a-HfO₂/a-InGa₃Zn₂O₈ stack, O atom (bonded to 1 Si at 1.62 Å, 1 Ga at 2.16 Å and 1 In at 2.18 Å; bonded to the added Si; 2.5 Å into the amorphous InGa3Zn2O8 from the interface) at Si on Ga's site with added H (charge +2; 1.8 Å into the amorphous InGa3Zn2O8 from the interface) in a stack by r2SCAN ΔSCF on HSE06 geometries (remark: atoms' shifts narrowly missed their lab check; one small model of the interface; includes a wider rearrangement of the stack) => E_B(O 1s, with defect) − E_B(O 1s, same atom without defect) 1.18 eV
amorphous InZnO_x (In/Zn = 1/2), O atom (neighbours Zn at 1.92 Å (which has 4 O), Zn at 1.93 Å (4 O), In at 2.08 Å (6 O)), pristine structure from quench run 4 by r2SCAN ΔSCF (remark: not checked against measurements; a learned potential made the glass) => XPS chemical shift ΔE_b of the O 1s level relative to its mean in the defect-free film -0.44 eV
a-ZrO₂/a-Al₂O₃ stack, O atom (bonded to 3 Al at 1.78 to 1.95 Å; 2.8 Å from the defect's centre; 2.8 Å into the amorphous Al2O3 from the interface) at an O vacancy (charge 0; 4.2 Å into the amorphous Al2O3 from the interface) in a stack by HSE06 ΔSCF (remark: atoms' shifts narrowly missed their lab check; one small model of the interface; includes this model's interface dipole) => O 1s core-electron binding energy shift (ΔCEBE), zeroed at the interior average of the amorphous ZrO₂ film without the defect 0.82 eV
hydroxylated anatase TiO₂(001) at a terminal OH coverage of 4.7 nm⁻², O atom (in C11H19O2Ti; bonded to H and Ti, and to Ti of the surface) of the adsorbed product of the step O-Ti(C5Me5)(OMe)2* + H2O → O-Ti(C5Me5)(OH)(OMe)* + MeOH (earlier: Ti(C5Me5)(OMe)3 binds at O-H and loses OMe as MeOH), adsorbed at a surface density of 0.78 × 10¹⁴ per cm² by PBEsol ΔSCF on r2SCAN+rVV10 geometries (remark: not checked against measurements; the real surface's full reconstruction is left out; the product may have lower forms) => XPS chemical shift of O 1s vs. O bonded to 2 H in H₂O(g) -2.41 eV
a-In–Ga–Zn–O with cation ratio In:Ga:Zn = 1:1:2, O atom (neighbours Ga at 1.91 Å (which has 4 O), Zn at 1.94 Å (4 O), Zn at 1.99 Å (3 O), Zn at 2.13 Å (4 O); 2.28 Å from the defect) at an O vacancy (charge +2; the missing O was bonded to 1 Ga and 3 Zn; nearest metals Zn at 2.2 Å, Zn at 2.3 Å, Zn at 2.3 Å, Ga at 2.7 Å and Zn at 3.2 Å) by r2SCAN ΔSCF (remark: not checked against measurements; a learned potential made the glass; without the cell's charged background, about 0.2 eV higher per unit of positive charge) => XPS chemical shift ΔE_b of the O 1s level relative to its mean in the defect-free film 0.72 eV
amorphous HfO₂ MIM capacitor with Pt(111) electrodes, O atom (bonded to 1 H at 0.99 Å and 3 Hf at 2.23 to 2.66 Å; bonded to the added H; 2.8 Å into the amorphous HfO2 from the electrode's outer plane) at H on O's site (1.9 Å into the amorphous HfO2 from the electrode's outer plane) in a stack by PBEsol ΔSCF on r2SCAN geometries (remark: atoms' shifts narrowly missed their lab check; one small model of the interface; the stack has a lower, rebuilt form; includes a wider rearrangement of the stack; atoms move off their sites; the shift's zero is unsure by a few tenths of an eV) => O 1s binding energy shift with respect to the average in defect-free amorphous HfO₂ at 3–5.5 Å from the metal 0.81 eV, initial-state part of the O 1s XPS chemical shift, measured from the mean line position 3–5.5 Å away from the metal in amorphous HfO₂ with the defect absent 0.83 eV, screening part of the O 1s XPS chemical shift, measured from the mean line position 3–5.5 Å away from the metal in amorphous HfO₂ with the defect absent -0.02 eV
alpha-SnO in P4/nmm, substitutional Y impurity at the Sn site paired with H at an interstitial site (Y_Sn–Hᵢ), charge 0, atom: O with 3 Sn at 2.20 to 2.25 Å and 1 Y at 2.22 Å, 2.2 Å from the defect by r2SCAN ΔSCF (remark: such values missed their lab check) => O 1s core-level shift relative to the perfect crystal 0.04 eV, initial-state contribution to the O 1s core-level shift relative to the perfect crystal -0.11 eV, screening contribution to the O 1s binding-energy shift with respect to the pristine crystal 0.15 eV
Al₂O₃/As-terminated In₀.₅Ga₀.₅As(001), O atom (bonded to 3 Al at 1.80 to 1.84 Å; 3.0 Å from the defect's centre; 1.8 Å into the amorphous Al2O3 from the interface) at an As dangling bond (backed by one Al, one Ga and one In) with O in place of the As (charge 0; 0.7 Å into the In0.5Ga0.5As from the interface) in a stack by HSE06 ΔSCF (remark: atoms' shifts narrowly missed their lab check; one small model of the interface; the alloy is an ordered stand-in) => O 1s core-electron binding energy shift (ΔCEBE), zeroed at the interior average of the amorphous Al₂O₃ film without the defect -0.39 eV
cubic Y₂O₃ in Ia3̄, substitutional Hf impurity at the Y site paired with H at an interstitial site (Hf_Y–Hᵢ), charge 0, on the Y site with 6 O at 2.28 Å, atom: O with 1 Hf at 2.14 Å and 3 Y at 2.28 to 2.37 Å, 2.1 Å from the defect by r2SCAN ΔSCF (remark: such values missed their lab check) => O 1s core-level shift relative to the perfect crystal 0.36 eV, initial-state contribution to the O 1s core-level shift relative to the perfect crystal 0.36 eV, screening contribution to the O 1s binding-energy shift with respect to the pristine crystal 0.00 eV
amorphous HfO2 on amorphous Al2O3, O atom (bonded to 1 Al at 1.74 Å and 2 Hf at 2.09 to 2.35 Å; 3.0 Å from the defect's centre; 0.2 Å into the amorphous HfO2 from the interface) at an O vacancy with added H (charge +1; 0.5 Å into the amorphous HfO2 from the interface) in a stack by r2SCAN ΔSCF on HSE06 geometries (remark: atoms' shifts narrowly missed their lab check; one small model of the interface; includes a wider rearrangement of the stack; atoms move off their sites) => E_B(O 1s, with defect) − E_B(O 1s, same atom without defect) -0.42 eV
amorphous GaZnO_x (Ga/Zn = 1/2), O atom (of a hydroxyl; neighbours Zn at 2.08 Å (which has 4 O), Zn at 2.21 Å (3 O), Zn at 2.24 Å (5 O); H at 0.969 Å; 0.97 Å from the defect) at interstitial H (charge -1; as a hydroxyl; nearest metals Zn at 2.3 Å, Zn at 2.4 Å, Zn at 2.6 Å, Zn at 2.7 Å and Ga at 3.0 Å) by LAK ΔSCF on r2SCAN geometries (remark: a learned potential made the glass; metals trap two of the electrons, and in HSE06 such forms are almost never as stable as charge +1; includes a lasting rearrangement of the glass; without the cell's charged background, about 0.2 eV higher per unit of positive charge) => XPS chemical shift ΔE_b of the O 1s level relative to its mean in the defect-free film 0.75 eV
beta-Ga2O3 in C2/m, Ti on Ga's site next to a vacancy of Ga, charge -2, on the Ga site with 4 O at 1.84 to 1.87 Å, atom: O with 2 Ga at 1.83 to 1.93 Å and 1 Ti at 1.99 Å, 1.8 Å from the defect by PBEsol ΔSCF on r2SCAN geometries (remark: such values missed their lab check) => O 1s BE shift referenced to the same crystallographic site in the pristine host -1.23 eV, O 1s BE shift referenced to the mean over O sites in the pristine host -1.12 eV
dried amorphous SiO2, with strained, exposed Si and 1.4 free OH per nm², O atom (bonded to O, and to Si of the surface) of intact adsorbed O3, coverage 0.69 per nm² by PBEsol ΔSCF on r2SCAN+rVV10 geometries (remark: not checked against measurements; one small patch, and a learned potential made the glass; the surface is metastable, as it has a lower form; less sure, as electrons probably drifted into a level that the hole pulls down) => O 1s binding energy shift relative to O bonded to O in gas-phase O₃ -3.23 eV
alpha-Al₂O₃ in R3̄c, substitutional Hf impurity at the Al site paired with an O interstitial (Hf_Al–Oᵢ), charge -1, atom: O with 3 Al at 1.87 to 2.01 Å, 1 Hf at 1.98 Å and 4 O at 2.14 to 2.42 Å, part of the defect by PBEsol ΔSCF on r2SCAN geometries (remark: such values missed their lab check) => O 1s core-level shift relative to the perfect crystal -1.74 eV
H-covered Si(100)-p(2×1) with all dimers doubly occupied (one H per dimer Si), O atom (bonded to H, and to Si of the surface) of intact adsorbed OH, adsorbed at a surface density of 0.85 × 10¹⁴ per cm² by HSE06 ΔSCF on r2SCAN+rVV10 geometries (remark: not checked against measurements; a bond of the surface opens) => XPS chemical shift of O 1s vs. O bonded to 2 H in H₂O(g) -3.13 eV
amorphous In-Zn oxide (In:Zn = 5:1), O atom (neighbours Zn at 2.06 Å (which has 4 O), In at 2.17 Å (5 O), In at 2.22 Å (6 O), In at 2.33 Å (5 O); 2.49 Å from the defect) at an O vacancy (charge 0; the missing O was bonded to 3 In and 1 Zn; nearest metals In at 2.1 Å, Zn at 2.1 Å, In at 2.1 Å, In at 2.4 Å and In at 3.8 Å) by r2SCAN ΔSCF (remark: not checked against measurements; a learned potential made the glass; it may ionize in a larger cell) => XPS chemical shift ΔE_b of the O 1s level relative to its mean in the defect-free film 0.35 eV
HfO₂/SiO₂ on s-Si₀.₇₅Ge₀.₂₅(001) (pseudomorphic to Si), O atom (bonded to 1 B at 1.33 Å and 1 Si at 1.66 Å with an angle of 136°; bonded to the added B; 0.2 Å into the Si0.75Ge0.25 from the Si0.75Ge0.25/SiO2 interface at the channel's lower face) at a Si dangling bond (backed by two Ge and one O) with B in place of the Si (charge 0; 0.9 Å into the Si0.75Ge0.25 from the Si0.75Ge0.25/SiO2 interface at the channel's lower face) in a stack by HSE06 ΔSCF (remark: atoms' shifts narrowly missed their lab check; one small model of the interface; the alloy is an ordered stand-in; includes this model's interface dipole) => O 1s core-level shift relative to the mean binding energy inside the defect-free amorphous SiO₂ on the channel's upper face -0.64 eV
amorphous In-Ga-Zn oxide (In:Ga:Zn = 4:2:3), O atom (neighbours In at 2.04 Å (which has 5 O), In at 2.07 Å (5 O), In at 2.13 Å (5 O); 3.8 Å from the defect) at an O vacancy with one H 2.2 Å away (charge -1; as H on metal; the missing O was bonded to 1 In, 1 Ga and 2 Zn; the metals nearest to the vacant site are Zn at 1.4 Å, Ga at 1.5 Å, Zn at 2.0 Å, In at 2.4 Å and Zn at 3.4 Å) by r2SCAN ΔSCF (remark: not checked against measurements; a learned potential made the glass; it may ionize in a larger cell; metals trap two of the electrons, and in HSE06 such forms are almost never as stable as charge +1; without the cell's charged background, about 0.2 eV higher per unit of positive charge) => XPS chemical shift ΔE_b of the O 1s level relative to its mean in the defect-free film -0.28 eV
clean c-TaN(100) with a distorted structure, O atom (bonded to 2 O) of intact adsorbed O3, adsorbed at a surface density of 0.65 × 10¹⁴ per cm² by r2SCAN ΔSCF on r2SCAN+rVV10 geometries (remark: not checked against measurements; the thin slab distorts; the surface is metastable, as it has a lower form; the slab is probably too thin, so it may be 0.4 eV off; at best metastable, as a reacted form is lower) => core-level O 1s binding-energy shift (relative to O bonded to 2 O in gaseous O3, after adding the adsorbate-free surface's work function) -11.52 eV, initial-state part of the O 1s shift (relative to O bonded to 2 O in gaseous O3, after adding the adsorbate-free surface's work function) -6.15 eV, final-state (screening) part of the O 1s shift (relative to O bonded to 2 O in gaseous O3, after adding the adsorbate-free surface's work function) -5.37 eV
amorphous In2O3, O atom (of a hydroxyl; neighbours In at 2.35 Å (which has 7 O), In at 2.43 Å (5 O), In at 2.46 Å (5 O); H at 0.969 Å; 0.97 Å from the defect) at interstitial H (charge -1; as a hydroxyl; nearest metals In at 2.6 Å, In at 2.7 Å, In at 2.8 Å, In at 2.8 Å and In at 2.9 Å) by LAK ΔSCF on r2SCAN geometries (remark: a learned potential made the glass; metals trap two of the electrons, and in HSE06 such forms are almost never as stable as charge +1; includes a lasting rearrangement of the glass; without the cell's charged background, about 0.2 eV higher per unit of positive charge) => XPS chemical shift ΔE_b of the O 1s level relative to its mean in the defect-free film 1.19 eV
a-Al₂O₃/a-InGaZn₄O₇ stack, O atom (bonded to 3 Zn at 1.96 to 2.07 Å and 1 In at 2.15 Å; 2.7 Å from the defect's centre; 2.8 Å into the amorphous InGaZn4O7 from the interface) at an O vacancy (charge 0; 2.2 Å into the amorphous InGaZn4O7 from the interface) in a stack by r2SCAN ΔSCF on HSE06 geometries (remark: atoms' shifts narrowly missed their lab check; one small model of the interface) => O 1s core-electron binding energy shift (ΔCEBE), zeroed at the interior average of the amorphous InGaZn₄O₇ film without the defect -0.47 eV
a-HfO₂/a-SiO₂ stack, O atom (bonded to 2 Si at 1.67 to 1.71 Å and 1 Hf at 2.44 Å; 3.2 Å from the defect's centre; 1.5 Å into the amorphous SiO2 from the interface) at interstitial H (charge +1; 0.1 Å into the amorphous SiO2 from the interface) in a stack by PBEsol ΔSCF on HSE06 geometries (remark: atoms' shifts narrowly missed their lab check; one small model of the interface) => E_B(O 1s, with defect) − E_B(O 1s, same atom without defect) 0.45 eV, O 1s ΔBE, initial-state part (with defect minus without, same atom) 0.43 eV, ΔE_B^final(O 1s), screening term only, vs. the same atom without the defect 0.02 eV
a-In–Ga–Zn–O with cation ratio In:Ga:Zn = 5:1:6, O atom (neighbours Zn at 1.94 Å (which has 4 O), Zn at 2.00 Å (4 O), In at 2.11 Å (4 O), In at 2.11 Å (6 O); 2.87 Å from the defect) at an O vacancy holding two H (charge 0; as two H on metals; the missing O was bonded to 1 In and 2 Zn; nearest metals Zn at 1.9 Å, In at 2.1 Å, Zn at 2.1 Å, Zn at 2.8 Å and Zn at 3.0 Å) by LAK ΔSCF on r2SCAN geometries (remark: not checked against measurements; a learned potential made the glass; includes a lasting rearrangement of the glass) => XPS chemical shift ΔE_b of the O 1s level relative to its mean in the defect-free film -0.23 eV
a-In–Ga–Zn–O with cation ratio In:Ga:Zn = 1:3:6, hydroxyl's O at interstitial H (charge -1; with two electrons trapped on metals) by LAK ΔSCF on r2SCAN geometries (remark: a learned potential made the glass; without the cell's charged background, about 0.2 eV higher per unit of positive charge; some sites may ionize in a larger cell; some sites include a lasting rearrangement of the glass; most sites are probably less stable than at charge +1) => O 1s core-level shift (CLS) averaged over the 4 sites with 2 Zn as bonded neighbours and referenced to the mean O binding energy in the defect-free film 0.55 eV, O 1s core-level shift (CLS) averaged over the 4 sites with 3 Zn as bonded neighbours and referenced to the mean O binding energy in the defect-free film 0.99 eV
a-In–Ga–Zn–O with cation ratio In:Ga:Zn = 3:2:1, O atom (of a hydroxyl; neighbours Ga at 1.92 Å (which has 5 O), In at 2.21 Å (6 O); H at 0.968 Å; 0.97 Å from the defect) at interstitial H (charge -1; as a hydroxyl; nearest metals Ga at 2.4 Å, In at 2.8 Å, Zn at 2.9 Å, Zn at 3.0 Å and Ga at 3.6 Å) by LAK ΔSCF on r2SCAN geometries (remark: a learned potential made the glass; it may ionize in a larger cell; metals trap two of the electrons, and in HSE06 such forms are almost never as stable as charge +1; includes a lasting rearrangement of the glass; without the cell's charged background, about 0.2 eV higher per unit of positive charge) => XPS chemical shift ΔE_b of the O 1s level relative to its mean in the defect-free film 1.75 eV
SiO₂/Si₀.₇₅Ge₀.₂₅(001) stack with the Si₀.₇₅Ge₀.₂₅ coherently strained to silicon, O atom (bonded to 2 Si at 1.62 to 1.68 Å with an angle of 124°; 2.6 Å from the defect's centre; 1.5 Å into the amorphous SiO2 from the interface) at an O vacancy (charge 0; 1.8 Å into the amorphous SiO2 from the interface) in a stack by HSE06 ΔSCF (remark: atoms' shifts narrowly missed their lab check; one small model of the interface; the alloy is an ordered stand-in) => O 1s core-electron binding energy shift (ΔCEBE), zeroed at the interior average of the amorphous SiO₂ film without the defect -1.15 eV
monoclinic HfO2 in P21/c, Lu on Hf's site next to interstitial F, charge -2, atom: O with 2 Hf at 2.00 to 2.08 Å, 1 Lu at 2.22 Å, 1 F at 2.31 Å and 1 O at 2.43 Å, 2.2 Å from the defect by r2SCAN ΔSCF (remark: such values missed their lab check) => O 1s BE shift referenced to the same crystallographic site in the pristine host -1.09 eV, O 1s BE shift referenced to the mean over O sites in the pristine host -1.33 eV, initial-state term of ΔE_B(O 1s) (defective minus perfect crystal, same site) -1.08 eV, core-hole screening component of the oxygen 1s XPS chemical shift vs. the same crystallographic site in the defect-free crystal -0.01 eV
amorphous GaZnO_x (Ga/Zn = 5/1), O atom (neighbours Ga at 1.82 Å (which has 4 O), Ga at 1.90 Å (4 O), Zn at 2.03 Å (4 O)), pristine structure from quench run 4 by LAK ΔSCF on r2SCAN geometries (remark: not checked against measurements; a learned potential made the glass) => XPS chemical shift ΔE_b of the O 1s level relative to its mean in the defect-free film 0.01 eV
SiO₂-covered Si(111), O atom (bonded to 2 Si at 1.63 to 1.64 Å with an angle of 150°; 0.0 Å from the defect's centre; 4.2 Å into the amorphous SiO2 from the interface) at an O dangling bond (backed by one Si) (charge +1; 4.2 Å into the amorphous SiO2 from the interface) in a stack by PBEsol ΔSCF on HSE06 geometries (remark: atoms' shifts narrowly missed their lab check; one small model of the interface; atoms move off their sites; the defect has rebonded away from its first site; a final state kept from drawing electrons into an empty level; not converged with the cell's size) => O 1s core-electron binding energy shift (ΔCEBE), zeroed at the interior average of the amorphous SiO₂ film without the defect 0.07 eV, O 1s initial-state shift with respect to the average binding energy in the interior of the amorphous SiO₂ without the defect 0.39 eV
HfZrO4 in Pc, La on Zr's site next to Ta on Hf's site, polar orthorhombic phase, Hf and Zr in alternate (001) planes, charge 0, atom: O with 1 Ta at 1.93 Å, 1 Zr at 2.13 Å and 1 La at 2.25 Å, 1.9 Å from the defect by r2SCAN ΔSCF (remark: such values missed their lab check) => O 1s BE shift referenced to the same crystallographic site in the pristine host 0.10 eV, O 1s BE shift referenced to the mean over O sites in the pristine host -0.12 eV, initial-state term of ΔE_B(O 1s) (defective minus perfect crystal, same site) 0.10 eV, core-hole screening component of the oxygen 1s XPS chemical shift vs. the same crystallographic site in the defect-free crystal 0.00 eV
model 2 of the amorphous SiO₂/amorphous InGaZnO₄ heterostructure, O atom (bonded to 1 H at 0.97 Å, 2 In at 2.14 to 2.20 Å and 1 Zn at 2.21 Å; bonded to the added H; 0.6 Å into the amorphous InGaZnO4 from the interface) at a Ga vacancy with added H (charge -2; 1.1 Å into the amorphous InGaZnO4 from the interface) in a stack by HSE06 ΔSCF (remark: atoms' shifts narrowly missed their lab check; one small model of the interface; includes a wider rearrangement of the stack; atoms move off their sites) => E_B(O 1s, with defect) − E_B(O 1s, same atom without defect) 0.85 eV
a-In–Ga–Zn–O with cation ratio In:Ga:Zn = 2:1:3, O atom (neighbours Ga at 1.92 Å (which has 5 O), In at 2.06 Å (5 O), In at 2.19 Å (5 O); 2.34 Å from the defect) at interstitial H (charge -1; as H on metal; nearest metals Zn at 1.6 Å, In at 1.9 Å, Zn at 2.4 Å, Zn at 2.5 Å and Ga at 2.9 Å) by LAK ΔSCF on r2SCAN geometries (remark: not checked against measurements; a learned potential made the glass; usually not the lowest form at this charge; without the cell's charged background, about 0.2 eV higher per unit of positive charge) => XPS chemical shift ΔE_b of the O 1s level relative to its mean in the defect-free film -0.97 eV